Calculated properties

r2SCAN gives In$_{\mathrm{Ga}}$ in ordered Ga$_{0.25}$Al$_{0.75}$N (P2$_{1}$) (substituted fraction x = 1/4) a substitution energy E$_{sub}$ of 1.5 eV.
PET-MAD-S 1.6 (machine-learned potential) gives Mo$_{\mathrm{V}}$ in VSiSb (P4/nmm) (substituted fraction x = 1/8) a substitution energy E$_{sub}$ of 0.3 eV.
WC gives ThTlAuSe$_{3}$ (Cmcm) a calculated band gap of 1.4 eV.
HSE06 gives TiAu$_{4}$Zn$_{3}$ (P4/mmm) an electronic DOS in a window of about ±0.4 eV centered on the Fermi energy of 0.391 states/eV per atom.